Relaxed structures from a DFT study of Al on Si's site in ZrSiO4 (I41/amd)

They can include metastable forms and reference structures, such as a clean host or a free molecule. Learned potentials proposed many of the starting structures, and made any amorphous part.

The perfect supercell (120 O, 30 Si and 30 Zr atoms), relaxed in HSE06:
180
Lattice="-9.9342 3.3114 -8.982 3.3114 9.9342 8.982 9.9342 -3.3114 -8.982" pbc="T T T"
O 0 0.44 -16.796
Si 0 1.656 -15.719
O -1.215 1.656 -14.641
O 1.215 1.656 -14.641
Zr -3.311 1.656 -14.222
O 3.311 -0.44 -13.802
O 0 3.752 -13.144
Zr 0 1.656 -12.725
O -4.527 1.656 -12.305
O -2.096 1.656 -12.305
O 2.096 1.656 -12.305
O 2.096 4.967 -11.647
Zr 6.623 -1.656 -11.228
Si -3.311 1.656 -11.228
Si 3.311 1.656 -11.228
Zr 0 4.967 -11.228
O 0 0.44 -10.808
O -6.623 2.871 -10.808
O 0 2.871 -10.808
O 3.311 0.44 -10.15
O -3.311 2.871 -10.15
O 3.311 2.871 -10.15
O 3.311 7.063 -10.15
Si 0 1.656 -9.731
Si 6.623 1.656 -9.731
Zr -3.311 4.967 -9.731
Zr 3.311 4.967 -9.731
O 5.407 -1.656 -9.311
O 7.838 -1.656 -9.311
O -5.407 4.967 -9.311
O -1.215 4.967 -9.311
O 1.215 4.967 -9.311
O 5.407 4.967 -9.311
O -1.215 1.656 -8.653
O 1.215 1.656 -8.653
O 5.407 1.656 -8.653
O 1.215 8.278 -8.653
Si 6.623 -1.656 -8.234
Zr -3.311 1.656 -8.234
Zr 3.311 1.656 -8.234
Si -6.623 4.967 -8.234
Si 0 4.967 -8.234
Zr 3.311 8.278 -8.234
O 3.311 -0.44 -7.814
O -3.311 3.752 -7.814
O 3.311 3.752 -7.814
O -3.311 6.182 -7.814
O 3.311 6.183 -7.814
O 6.623 -0.44 -7.156
O -6.623 3.752 -7.156
O 0 3.752 -7.156
O 6.623 3.752 -7.156
O -6.623 6.182 -7.156
O 0 6.182 -7.156
O 6.623 6.182 -7.156
Zr 0 1.656 -6.737
Zr 6.623 1.656 -6.737
Si -3.311 4.967 -6.737
Si 3.311 4.967 -6.737
Zr 0 8.278 -6.737
O -4.527 1.656 -6.317
O -2.096 1.656 -6.317
O 2.096 1.656 -6.317
O 4.527 1.656 -6.317
O 8.719 1.656 -6.317
O -4.527 8.278 -6.317
O -2.096 8.278 -6.317
O 2.096 8.278 -6.317
O 4.527 8.278 -6.317
O -4.527 4.967 -5.659
O -2.096 4.967 -5.659
O 2.096 4.967 -5.659
O 4.527 4.967 -5.659
O 8.719 4.967 -5.659
Si -3.311 1.656 -5.24
Si 3.311 1.656 -5.24
Si 9.934 1.656 -5.24
Zr -6.623 4.967 -5.24
Zr 0 4.967 -5.24
Zr 6.623 4.967 -5.24
Si -3.311 8.278 -5.24
Si 3.311 8.278 -5.24
O 0 0.44 -4.82
O 6.623 0.44 -4.82
O 0 2.871 -4.82
O 6.623 2.871 -4.82
O -6.623 7.063 -4.82
O 0 7.063 -4.82
O 6.623 7.063 -4.82
O 0 9.494 -4.82
O 3.311 0.44 -4.162
O -3.311 2.871 -4.162
O 3.311 2.871 -4.162
O 9.934 2.871 -4.162
O -3.311 7.063 -4.162
O 3.311 7.063 -4.162
O -3.311 9.494 -4.162
O 3.311 9.494 -4.162
Si 0 1.656 -3.743
Si 6.623 1.656 -3.743
Zr -3.311 4.967 -3.743
Zr 3.311 4.967 -3.743
Zr 9.934 4.967 -3.743
Si -6.623 8.278 -3.743
Si 0 8.278 -3.743
Si 6.623 8.278 -3.743
O -5.407 4.967 -3.323
O -1.215 4.967 -3.323
O 1.215 4.967 -3.323
O 5.407 4.967 -3.323
O 7.838 4.967 -3.323
O -1.215 1.656 -2.665
O 1.215 1.656 -2.665
O 5.407 1.656 -2.665
O 7.838 1.656 -2.665
O -5.407 8.279 -2.665
O -1.215 8.278 -2.665
O 1.215 8.279 -2.665
O 5.407 8.278 -2.665
O 7.838 8.278 -2.665
Zr 3.311 1.656 -2.246
Si 0 4.967 -2.246
Si 6.623 4.967 -2.246
Zr -3.311 8.278 -2.246
Zr 3.311 8.278 -2.246
O -3.311 3.752 -1.826
O 3.311 3.752 -1.826
O 9.934 3.752 -1.826
O -3.311 6.182 -1.826
O 3.311 6.183 -1.826
O 9.934 6.182 -1.826
O -3.311 10.374 -1.826
O 0 3.752 -1.168
O 6.623 3.752 -1.168
O 0 6.182 -1.168
O 6.623 6.182 -1.168
O 0 10.374 -1.168
Zr 0 1.656 -0.748
Si 3.311 4.967 -0.748
Si 9.934 4.967 -0.748
Zr 0 8.278 -0.748
Zr 6.623 8.278 -0.748
Si -3.311 11.59 -0.748
O 2.096 1.656 -0.329
O -2.096 8.279 -0.329
O 2.096 8.278 -0.329
O 4.527 8.278 -0.329
O -2.096 4.967 0.329
O 2.096 4.967 0.329
O 4.527 4.967 0.329
O 8.719 4.967 0.329
O -4.527 11.59 0.329
O -2.096 11.59 0.329
Zr 0 4.967 0.749
Zr 6.623 4.967 0.749
Si -3.311 8.278 0.749
Si 3.311 8.278 0.749
O 0 2.871 1.168
O 0 7.063 1.168
O 6.623 7.063 1.168
O 0 9.494 1.168
O 3.311 7.063 1.826
O 9.934 7.063 1.826
O 3.311 9.494 1.826
Zr 3.311 4.967 2.246
Si 0 8.278 2.246
Si 6.623 8.278 2.246
Zr -3.311 11.59 2.246
O 1.215 4.967 2.665
O 1.215 8.278 3.323
O 5.407 8.278 3.323
O 7.838 8.278 3.323
Zr 3.311 8.278 3.743
O 3.311 6.183 4.162
O 0 10.374 4.82
Zr 6.623 8.278 5.24
O 2.096 8.278 5.659
O 4.527 8.278 5.659
Si 3.311 8.278 6.737
O 3.311 9.494 7.814

A periodic cell (1 Al, 120 O, 29 Si and 30 Zr atoms, net moment 1 μB), relaxed in HSE06:
180
Lattice="-9.9342 3.3114 -8.982 3.3114 9.9342 8.982 9.9342 -3.3114 -8.982" pbc="T T T"
O 0.008 0.444 -16.803
Si 0.01 1.656 -15.724
O -1.202 1.659 -14.648
O 1.223 1.65 -14.643
Zr -3.309 1.634 -14.257
O 3.325 -0.436 -13.799
O 0.001 3.752 -13.148
Zr 0 1.659 -12.731
O -4.528 1.64 -12.3
O -2.089 1.643 -12.312
O 2.096 1.648 -12.303
O 2.087 4.968 -11.656
Zr 6.645 -1.649 -11.237
Si -3.304 1.644 -11.238
Si 3.315 1.654 -11.228
Zr -0.004 4.963 -11.236
O 0.001 0.427 -10.801
O -6.619 2.873 -10.801
O -0.001 2.859 -10.817
O 3.318 0.438 -10.151
O 3.312 2.869 -10.15
O -3.314 2.85 -10.15
O 3.314 7.065 -10.15
Si 0.001 1.652 -9.731
Si 6.626 1.657 -9.728
Zr -3.313 4.962 -9.737
Zr 3.301 4.968 -9.738
O 5.424 -1.636 -9.325
O 7.856 -1.633 -9.331
O -1.22 4.943 -9.332
O 1.212 4.944 -9.334
O -5.406 4.967 -9.311
O 5.385 4.967 -9.293
O -1.214 1.652 -8.655
O 1.219 1.65 -8.657
O 1.225 8.279 -8.665
O 5.412 1.65 -8.649
Si 6.643 -1.64 -8.254
Si -0.003 4.949 -8.258
Zr -3.304 1.66 -8.23
Zr 3.315 1.658 -8.234
Si -6.62 4.968 -8.233
Zr 3.311 8.28 -8.23
O 3.318 -0.44 -7.817
O -3.318 3.747 -7.819
O 3.311 3.751 -7.813
O -3.312 6.177 -7.821
O 3.308 6.183 -7.815
O 6.638 -0.43 -7.172
O -0.001 3.74 -7.175
O -6.619 3.752 -7.157
O -6.622 6.184 -7.157
O 0.001 6.175 -7.213
O 6.584 3.75 -7.125
O 6.584 6.186 -7.125
Zr 0.005 1.656 -6.734
Zr 6.621 1.653 -6.727
Si -3.316 4.964 -6.741
Si 3.31 4.968 -6.738
Zr 0.004 8.277 -6.744
O -4.524 1.66 -6.315
O -2.095 1.656 -6.322
O 2.1 1.65 -6.319
O 4.527 1.653 -6.316
O 8.719 1.655 -6.319
O -4.534 8.279 -6.312
O -2.11 8.277 -6.327
O 2.107 8.28 -6.321
O 4.531 8.282 -6.297
O -4.53 4.971 -5.663
O -2.102 4.953 -5.668
O 2.097 4.962 -5.664
O 4.518 4.974 -5.649
O 8.71 4.968 -5.649
Zr -0.003 4.987 -5.277
Si -3.306 1.658 -5.241
Si 3.312 1.651 -5.239
Si 9.932 1.658 -5.241
Zr -6.618 4.972 -5.239
Zr 6.614 4.965 -5.22
Si -3.316 8.279 -5.237
Si 3.306 8.278 -5.23
O -0.023 7.006 -4.929
O -0.024 9.549 -4.928
O 0.008 0.436 -4.82
O 6.619 0.441 -4.825
O 0.006 2.867 -4.829
O 6.62 2.873 -4.807
O -6.627 7.063 -4.821
O 6.637 7.066 -4.809
O 3.31 0.438 -4.159
O -3.303 2.873 -4.164
O 3.315 2.868 -4.162
O 9.929 2.872 -4.164
O -3.299 7.064 -4.16
O -3.299 9.494 -4.159
O 3.306 7.07 -4.138
O 3.307 9.486 -4.139
Si 0.011 1.659 -3.751
Al -0.163 8.277 -3.801
Si 6.62 1.648 -3.744
Zr -3.305 4.974 -3.743
Zr 3.304 4.959 -3.747
Zr 9.936 4.968 -3.735
Si -6.628 8.28 -3.745
Si 6.66 8.283 -3.744
O -5.405 4.969 -3.325
O -1.217 4.982 -3.321
O 1.222 4.978 -3.329
O 5.404 4.976 -3.314
O 7.838 4.969 -3.314
O 5.407 1.648 -2.662
O 7.835 1.645 -2.668
O -1.202 1.658 -2.673
O 1.223 1.662 -2.667
O -5.419 8.279 -2.665
O 1.245 8.278 -2.652
O 5.448 8.283 -2.657
O 7.865 8.283 -2.665
O -1.279 8.278 -2.512
Si 0.006 4.977 -2.257
Zr 3.315 1.653 -2.244
Si 6.622 4.969 -2.238
Zr -3.318 8.28 -2.208
Zr 3.426 8.277 -2.212
O -3.302 3.757 -1.829
O 3.312 3.756 -1.827
O 9.934 3.75 -1.828
O -3.326 6.185 -1.817
O 3.311 6.19 -1.817
O 9.941 6.185 -1.828
O -3.327 10.377 -1.814
O 6.62 3.75 -1.168
O 0.001 3.77 -1.169
O 0.045 6.212 -1.194
O 6.625 6.187 -1.165
O 0.046 10.343 -1.194
Zr 0.011 1.659 -0.758
Si 9.938 4.968 -0.751
Si 3.313 4.967 -0.745
Zr -0.068 8.278 -0.69
Zr 6.66 8.28 -0.734
Si -3.312 11.592 -0.742
O 2.101 1.66 -0.33
O 2.101 8.278 -0.333
O 4.543 8.278 -0.316
O -2.123 8.28 -0.246
O -2.086 4.987 0.323
O 2.097 4.967 0.331
O 4.529 4.969 0.329
O 8.716 4.969 0.318
O -4.523 11.598 0.341
O -2.089 11.573 0.328
Zr 0.005 4.962 0.752
Zr 6.628 4.964 0.752
Si -3.357 8.279 0.79
Si 3.305 8.279 0.75
O 0.011 2.874 1.165
O -0.012 7.062 1.183
O 6.635 7.067 1.167
O -0.012 9.495 1.184
O 3.311 7.063 1.826
O 9.948 7.069 1.773
O 3.312 9.493 1.827
Zr 3.312 4.969 2.246
Si 6.624 8.281 2.247
Si -0.008 8.278 2.263
Zr -3.312 11.592 2.252
O 1.214 4.968 2.664
O 1.213 8.277 3.328
O 5.407 8.274 3.32
O 7.837 8.293 3.32
Zr 3.315 8.278 3.744
O 3.308 6.183 4.16
O 0.009 10.375 4.816
Zr 6.63 8.274 5.242
O 2.099 8.278 5.661
O 4.53 8.277 5.657
Si 3.316 8.28 6.736
O 3.321 9.498 7.81

A periodic cell (1 Al, 120 O, 29 Si and 30 Zr atoms, charge +1, net moment 2 μB), relaxed in HSE06:
180
Lattice="-9.9342 3.3114 -8.982 3.3114 9.9342 8.982 9.9342 -3.3114 -8.982" pbc="T T T"
O 0.012 0.455 -16.784
Si 0.04 1.67 -15.716
O -1.174 1.665 -14.631
O 1.244 1.666 -14.635
Zr -3.188 1.655 -14.181
O 3.317 -0.441 -13.808
O 0.012 3.751 -13.142
Zr 0.043 1.662 -12.705
O -4.521 1.655 -12.306
O -2.076 1.653 -12.289
O 2.115 1.657 -12.302
O 2.103 4.971 -11.643
Zr 6.633 -1.65 -11.235
Si -3.315 1.65 -11.225
Si 3.332 1.651 -11.228
Zr 0.001 4.973 -11.228
O 0.015 0.441 -10.806
O -6.636 2.874 -10.792
O 0.016 2.871 -10.805
O 3.327 2.89 -10.165
O 3.324 0.446 -10.147
O -3.308 2.863 -10.147
O 3.268 7.081 -10.125
Si 0.008 1.655 -9.728
Si 6.629 1.653 -9.735
Zr -3.308 4.948 -9.73
Zr 3.308 5.007 -9.745
O 7.815 -1.654 -9.299
O 5.367 -1.609 -9.275
O -5.409 4.968 -9.318
O -1.212 4.961 -9.315
O 1.219 4.97 -9.311
O 5.402 4.968 -9.317
O -1.205 1.652 -8.65
O 1.232 1.655 -8.657
O 5.407 1.651 -8.662
O 1.201 8.295 -8.644
Zr 3.318 1.777 -8.273
Si 6.604 -1.65 -8.219
Zr -3.309 1.649 -8.233
Si -6.619 4.972 -8.233
Si 0.002 4.964 -8.236
Zr 3.299 8.299 -8.214
O 3.286 -0.405 -7.834
O -3.307 3.738 -7.812
O 3.306 3.791 -7.822
O -3.309 6.165 -7.819
O 3.304 6.209 -7.809
O 0.008 3.749 -7.158
O 6.612 3.749 -7.167
O -6.615 3.755 -7.159
O -6.613 6.186 -7.155
O 0 6.18 -7.158
O 6.615 6.183 -7.165
O 6.607 -0.445 -7.128
Zr -0.007 1.656 -6.729
Zr 6.637 1.661 -6.739
Si -3.304 4.956 -6.74
Si 3.304 5.002 -6.734
Zr -0.008 8.269 -6.742
O -4.527 1.65 -6.318
O 2.106 1.635 -6.338
O 4.523 1.635 -6.349
O 8.722 1.649 -6.314
O -2.096 1.654 -6.317
O -4.525 8.302 -6.321
O -2.093 8.286 -6.328
O 2.089 8.297 -6.309
O 4.524 8.288 -6.309
O -4.515 4.965 -5.659
O -2.09 4.966 -5.66
O 2.092 4.975 -5.66
O 4.52 4.972 -5.668
O 8.707 4.967 -5.675
Si 3.318 1.635 -5.256
Zr 6.617 4.958 -5.26
Si -3.306 8.281 -5.251
Si -3.312 1.654 -5.241
Si 9.942 1.655 -5.239
Zr -6.601 4.973 -5.243
Zr -0.001 4.969 -5.239
Si 3.308 8.286 -5.234
O -0.011 0.449 -4.809
O 6.62 0.426 -4.816
O 0.009 2.875 -4.817
O 6.614 2.852 -4.837
O -6.61 7.067 -4.818
O -0.004 7.069 -4.823
O 6.619 7.053 -4.83
O -0.004 9.503 -4.812
O 3.358 0.399 -4.199
O 3.306 2.846 -4.175
O -3.307 2.87 -4.163
O 9.936 2.87 -4.163
O -3.315 7.081 -4.16
O 3.304 7.066 -4.162
O -3.263 9.528 -4.2
O 3.312 9.5 -4.155
Zr 3.307 4.963 -3.752
Zr 9.917 4.966 -3.752
Si 6.624 8.271 -3.763
Si 6.621 1.648 -3.744
Si 0.003 1.664 -3.735
Zr -3.303 4.968 -3.749
Si -6.62 8.284 -3.745
Si -0.002 8.279 -3.741
O 5.397 4.92 -3.357
O 7.832 4.923 -3.358
O -5.391 4.97 -3.325
O -1.213 4.972 -3.324
O 1.217 4.971 -3.323
O 1.223 1.644 -2.664
O 5.404 1.647 -2.669
O 7.839 1.647 -2.672
O -1.213 1.67 -2.655
O -5.398 8.313 -2.673
O -1.215 8.279 -2.662
O 1.217 8.28 -2.667
O 5.407 8.268 -2.682
O 7.84 8.266 -2.682
Si 6.615 4.916 -2.289
Zr 3.303 8.283 -2.253
Zr 3.317 1.665 -2.24
Si 0.001 4.971 -2.247
Zr -3.304 8.27 -2.241
O -3.306 3.751 -1.831
O 3.302 3.755 -1.839
O 9.936 3.758 -1.829
O -3.306 6.184 -1.825
O 3.33 6.189 -1.828
O 9.907 6.195 -1.82
O -3.326 10.375 -1.811
O 6.619 6.151 -1.255
O 6.62 3.722 -1.19
O 0 3.756 -1.169
O 0.001 6.186 -1.17
O 0.005 10.369 -1.167
Si 3.31 4.968 -0.756
Si 9.928 4.972 -0.752
Zr 6.623 8.209 -0.828
Zr -0.002 1.668 -0.738
Zr 0.003 8.278 -0.747
Si -3.321 11.592 -0.73
O 2.096 1.666 -0.327
O -2.099 8.277 -0.333
O 2.116 8.277 -0.334
O 4.563 8.327 -0.292
O 4.525 4.948 0.315
O -2.097 4.961 0.332
O 2.096 4.975 0.322
O 8.713 4.955 0.32
O -4.539 11.597 0.337
O -2.099 11.587 0.333
Zr 6.619 4.939 0.701
Zr 0.008 4.974 0.746
Si -3.317 8.281 0.741
Si 3.315 8.287 0.758
O 6.612 6.984 1.009
O 0.009 2.881 1.172
O 0 7.063 1.162
O 0.005 9.49 1.161
O 3.335 7.066 1.824
O 9.912 7.073 1.849
O 3.321 9.499 1.837
Zr 3.315 4.972 2.243
Al 6.46 8.114 2.244
Si -0.006 8.278 2.24
Zr -3.313 11.592 2.245
O 1.219 4.969 2.661
O 1.2 8.276 3.323
O 7.875 8.256 3.341
O 5.33 8.264 3.479
Zr 3.286 8.283 3.786
O 3.292 6.188 4.166
O 0.001 10.376 4.822
Zr 6.555 8.278 5.318
O 2.068 8.295 5.677
O 4.496 8.294 5.741
Si 3.261 8.301 6.774
O 3.266 9.515 7.845

A periodic cell (1 Al, 120 O, 29 Si and 30 Zr atoms, net moment 1 μB), relaxed in HSE06:
180
Lattice="-9.9342 3.3114 -8.982 3.3114 9.9342 8.982 9.9342 -3.3114 -8.982" pbc="T T T"
O 0.013 0.441 -16.785
Si 0.036 1.659 -15.72
O -1.177 1.659 -14.633
O 1.241 1.658 -14.641
Zr -3.199 1.653 -14.188
O 3.317 -0.439 -13.804
O 0.005 3.748 -13.145
Zr 0.036 1.656 -12.71
O -4.524 1.654 -12.309
O -2.082 1.654 -12.292
O 2.111 1.675 -12.319
O 2.099 4.96 -11.643
Zr 6.621 -1.656 -11.224
Si -3.32 1.654 -11.226
Si 3.33 1.67 -11.248
Zr 0.002 4.968 -11.228
O 0.01 0.442 -10.809
O -6.637 2.871 -10.792
O 0.005 2.87 -10.811
O 3.324 0.445 -10.203
O 3.325 2.88 -10.166
O -3.313 2.869 -10.149
O 3.271 7.06 -10.119
Si 0 1.656 -9.729
Si 6.631 1.655 -9.736
Zr -3.308 4.966 -9.729
Zr 3.308 4.963 -9.721
O 5.416 -1.656 -9.315
O 7.841 -1.654 -9.291
O -5.408 4.966 -9.316
O -1.213 4.96 -9.313
O 1.214 4.963 -9.31
O 5.406 4.965 -9.313
O -1.218 1.65 -8.656
O 1.212 1.668 -8.656
O 5.419 1.658 -8.66
O 1.205 8.283 -8.643
Zr 3.312 1.632 -8.269
Si 6.616 -1.657 -8.224
Zr -3.309 1.654 -8.232
Si -6.619 4.968 -8.235
Si -0.001 4.961 -8.233
Zr 3.301 8.275 -8.214
O 3.285 -0.387 -7.922
O -3.305 3.746 -7.814
O 3.306 3.751 -7.819
O -3.307 6.177 -7.823
O 3.307 6.183 -7.801
O -0.003 3.748 -7.153
O -6.615 3.751 -7.16
O 6.622 3.751 -7.16
O -6.616 6.183 -7.159
O 0.002 6.178 -7.156
O 6.616 6.182 -7.158
O 6.617 -0.449 -7.133
Zr 0.005 1.65 -6.734
Zr 6.621 1.658 -6.743
Si -3.302 4.969 -6.745
Si 3.307 4.958 -6.738
Zr -0.009 8.269 -6.741
O 2.093 1.638 -6.312
O 4.532 1.641 -6.324
O 8.718 1.647 -6.315
O -4.526 1.654 -6.316
O -2.095 1.653 -6.319
O -4.529 8.292 -6.315
O -2.091 8.288 -6.323
O 2.091 8.286 -6.308
O 4.525 8.279 -6.308
O -4.515 4.968 -5.667
O -2.09 4.972 -5.661
O 2.094 4.958 -5.656
O 4.522 4.955 -5.662
O 8.708 4.967 -5.668
Si 3.317 1.643 -5.25
Si -3.307 8.287 -5.251
Si -3.308 1.655 -5.24
Si 9.936 1.653 -5.24
Zr -6.603 4.972 -5.249
Zr 0.002 4.963 -5.238
Zr 6.617 4.962 -5.248
Si 3.309 8.279 -5.233
O -0.017 0.441 -4.808
O 6.622 0.426 -4.813
O 0.002 2.872 -4.813
O 6.62 2.857 -4.829
O -6.615 7.067 -4.823
O -0.001 7.066 -4.821
O 6.621 7.06 -4.822
O -0.002 9.5 -4.811
O 3.356 0.408 -4.188
O 3.307 2.849 -4.162
O -3.304 2.874 -4.166
O 9.933 2.867 -4.163
O -3.312 7.08 -4.163
O 3.307 7.06 -4.162
O -3.268 9.522 -4.188
O 3.312 9.497 -4.159
Zr -3.302 4.969 -3.752
Zr 9.923 4.967 -3.75
Si -0.002 1.657 -3.736
Si 6.622 1.65 -3.743
Zr 3.308 4.96 -3.749
Si -6.622 8.278 -3.74
Si 0 8.277 -3.74
Si 6.625 8.278 -3.745
O 5.401 4.941 -3.344
O 7.834 4.943 -3.346
O -5.391 4.988 -3.343
O -1.212 4.97 -3.324
O 1.216 4.965 -3.323
O 1.221 1.637 -2.666
O 7.84 1.649 -2.669
O -1.213 1.662 -2.653
O 5.407 1.651 -2.667
O -5.399 8.297 -2.671
O -1.216 8.277 -2.663
O 1.216 8.279 -2.665
O 5.403 8.279 -2.676
O 7.846 8.277 -2.677
Si 6.618 4.948 -2.27
Zr 3.317 1.659 -2.242
Si 0.002 4.967 -2.245
Zr -3.308 8.272 -2.242
Zr 3.315 8.274 -2.242
O 3.303 3.746 -1.831
O 9.932 3.749 -1.825
O -3.305 3.754 -1.833
O -3.302 6.185 -1.829
O 3.309 6.175 -1.833
O 9.929 6.181 -1.827
O -3.325 10.372 -1.811
O 6.621 3.739 -1.188
O 0.003 3.751 -1.169
O -0.001 6.183 -1.169
O 6.622 6.174 -1.225
O -0.002 10.373 -1.168
Si 3.305 4.963 -0.753
Si 9.932 4.966 -0.75
Zr 6.625 8.276 -0.756
Zr -0.002 1.657 -0.742
Zr -0.001 8.279 -0.748
Si -3.321 11.588 -0.731
O 2.097 1.658 -0.327
O -2.099 8.278 -0.33
O 2.087 8.278 -0.324
O 4.511 8.275 -0.339
O -2.09 4.961 0.327
O 2.092 4.969 0.325
O 4.519 4.952 0.32
O 8.719 4.961 0.324
O -4.537 11.589 0.339
O -2.1 11.587 0.334
Zr 0.003 4.97 0.749
Zr 6.618 4.985 0.71
Si -3.315 8.279 0.747
Si 3.305 8.278 0.751
O 6.598 7.005 1.059
O 0.012 2.874 1.171
O -0.006 7.062 1.167
O -0.005 9.493 1.165
O 3.322 7.063 1.828
O 9.927 7.069 1.85
O 3.323 9.492 1.829
Zr 3.317 4.973 2.245
Si -0.007 8.278 2.243
Al 6.458 8.276 2.188
Zr -3.312 11.59 2.253
O 1.216 4.968 2.663
O 1.202 8.277 3.323
O 7.866 8.276 3.336
O 5.342 8.277 3.476
Zr 3.303 8.278 3.78
O 3.295 6.184 4.171
O 0.001 10.375 4.82
Zr 6.553 8.276 5.298
O 2.072 8.277 5.677
O 4.498 8.278 5.742
Si 3.264 8.278 6.778
O 3.271 9.496 7.845

The perfect supercell (120 O, 30 Si and 30 Zr atoms), relaxed in DD-r2SCAN:
180
Lattice="-9.9342 3.3114 -8.982 3.3114 9.9342 8.982 9.9342 -3.3114 -8.982" pbc="T T T"
O -0.001 0.442 -16.792
Si 0 1.656 -15.719
O -1.213 1.657 -14.645
O 1.213 1.655 -14.645
Zr -3.311 1.656 -14.222
O 3.312 -0.442 -13.798
O -0.001 3.754 -13.148
Zr 0 1.656 -12.725
O -4.525 1.657 -12.301
O -2.098 1.655 -12.301
O 2.098 1.657 -12.301
O 2.098 4.968 -11.651
Zr 6.623 -1.656 -11.228
Si -3.311 1.656 -11.228
Si 3.311 1.656 -11.228
Zr 0 4.967 -11.228
O -0.001 0.442 -10.804
O -6.622 2.869 -10.804
O 0.001 2.869 -10.804
O 3.31 0.442 -10.154
O -3.31 2.869 -10.154
O 3.312 2.869 -10.154
O 3.31 7.065 -10.154
Si 0 1.656 -9.731
Si 6.623 1.656 -9.731
Zr -3.311 4.967 -9.731
Zr 3.311 4.967 -9.731
O 5.41 -1.655 -9.307
O 7.836 -1.657 -9.307
O -5.41 4.966 -9.307
O -1.213 4.968 -9.307
O 1.213 4.966 -9.307
O 5.41 4.968 -9.307
O -1.213 1.657 -8.657
O 1.213 1.655 -8.657
O 5.41 1.657 -8.657
O 1.213 8.278 -8.657
Si 6.623 -1.656 -8.234
Zr -3.311 1.656 -8.234
Zr 3.311 1.656 -8.234
Si -6.623 4.967 -8.234
Si 0 4.967 -8.234
Zr 3.311 8.278 -8.234
O 3.312 -0.442 -7.81
O -3.312 3.754 -7.81
O 3.31 3.754 -7.81
O -3.31 6.18 -7.81
O 3.312 6.18 -7.81
O 6.624 -0.442 -7.16
O -6.624 3.754 -7.16
O -0.001 3.754 -7.16
O 6.622 3.754 -7.16
O -6.622 6.18 -7.16
O 0.001 6.18 -7.16
O 6.624 6.18 -7.16
Zr 0 1.656 -6.737
Zr 6.623 1.656 -6.737
Si -3.311 4.967 -6.737
Si 3.311 4.967 -6.737
Zr 0 8.278 -6.737
O -4.525 1.657 -6.313
O -2.098 1.655 -6.313
O 2.098 1.657 -6.313
O 4.525 1.655 -6.313
O 8.721 1.657 -6.313
O -4.525 8.279 -6.313
O -2.098 8.278 -6.313
O 2.098 8.279 -6.313
O 4.525 8.278 -6.313
O -4.525 4.968 -5.663
O -2.098 4.966 -5.663
O 2.098 4.968 -5.663
O 4.525 4.966 -5.663
O 8.721 4.968 -5.663
Si -3.311 1.656 -5.24
Si 3.311 1.656 -5.24
Si 9.934 1.656 -5.24
Zr -6.623 4.967 -5.24
Zr 0 4.967 -5.24
Zr 6.623 4.967 -5.24
Si -3.311 8.278 -5.24
Si 3.311 8.278 -5.24
O -0.001 0.442 -4.816
O 6.622 0.442 -4.816
O 0.001 2.869 -4.816
O 6.624 2.869 -4.816
O -6.624 7.065 -4.816
O -0.001 7.065 -4.816
O 6.622 7.065 -4.816
O 0.001 9.492 -4.816
O 3.31 0.442 -4.166
O -3.31 2.869 -4.166
O 3.312 2.869 -4.166
O 9.935 2.869 -4.166
O -3.312 7.065 -4.166
O 3.31 7.065 -4.166
O -3.31 9.492 -4.166
O 3.312 9.492 -4.166
Si 0 1.656 -3.743
Si 6.623 1.656 -3.743
Zr -3.311 4.967 -3.743
Zr 3.311 4.967 -3.743
Zr 9.934 4.967 -3.743
Si -6.623 8.278 -3.743
Si 0 8.278 -3.743
Si 6.623 8.278 -3.743
O -5.41 4.966 -3.319
O -1.213 4.968 -3.319
O 1.213 4.966 -3.319
O 5.41 4.968 -3.319
O 7.836 4.966 -3.319
O -1.213 1.657 -2.669
O 1.213 1.655 -2.669
O 5.41 1.657 -2.669
O 7.836 1.655 -2.669
O -5.41 8.278 -2.669
O -1.213 8.279 -2.669
O 1.213 8.278 -2.669
O 5.41 8.279 -2.669
O 7.836 8.278 -2.669
Zr 3.311 1.656 -2.246
Si 0 4.967 -2.246
Si 6.623 4.967 -2.246
Zr -3.311 8.278 -2.246
Zr 3.311 8.278 -2.246
O -3.312 3.754 -1.822
O 3.31 3.754 -1.822
O 9.933 3.754 -1.822
O -3.31 6.18 -1.822
O 3.312 6.18 -1.822
O 9.935 6.18 -1.822
O -3.312 10.377 -1.822
O -0.001 3.754 -1.172
O 6.622 3.754 -1.172
O 0.001 6.18 -1.172
O 6.624 6.18 -1.172
O -0.001 10.377 -1.172
Zr 0 1.656 -0.748
Si 3.311 4.967 -0.748
Si 9.934 4.967 -0.748
Zr 0 8.278 -0.748
Zr 6.623 8.278 -0.748
Si -3.311 11.59 -0.748
O 2.098 1.657 -0.325
O -2.098 8.278 -0.325
O 2.098 8.279 -0.325
O 4.525 8.278 -0.325
O -2.098 4.966 0.325
O 2.098 4.968 0.325
O 4.525 4.966 0.325
O 8.721 4.968 0.325
O -4.525 11.591 0.325
O -2.098 11.589 0.325
Zr 0 4.967 0.749
Zr 6.623 4.967 0.749
Si -3.311 8.278 0.749
Si 3.311 8.278 0.749
O 0.001 2.869 1.172
O -0.001 7.065 1.172
O 6.622 7.065 1.172
O 0.001 9.492 1.172
O 3.31 7.065 1.822
O 9.933 7.065 1.822
O 3.312 9.492 1.822
Zr 3.311 4.967 2.246
Si 0 8.278 2.246
Si 6.623 8.278 2.246
Zr -3.311 11.59 2.246
O 1.213 4.966 2.669
O 1.213 8.278 3.319
O 5.41 8.279 3.319
O 7.836 8.278 3.319
Zr 3.311 8.278 3.743
O 3.312 6.18 4.166
O -0.001 10.377 4.816
Zr 6.623 8.278 5.24
O 2.098 8.279 5.663
O 4.525 8.278 5.663
Si 3.311 8.278 6.737
O 3.312 9.492 7.81
